(101) surface of α-cristobalite SiO2 with a single-silanol density of 4.9 nm⁻², etch step (*O)3SiF + CF2(g) → (*O)2SiF-CF2-*O (CF2 inserting into the Si-O back bond), 1.63 nm² slab model by rev-vdW-DF2//r2SCAN+rVV10 (remark: r2SCAN+rVV10 missed its lab check on barriers) => activation barrier relative to the adsorbed reactants 0.70 eV, TS energy relative to isolated reactants 0.30 eV, backward barrier 1.05 eV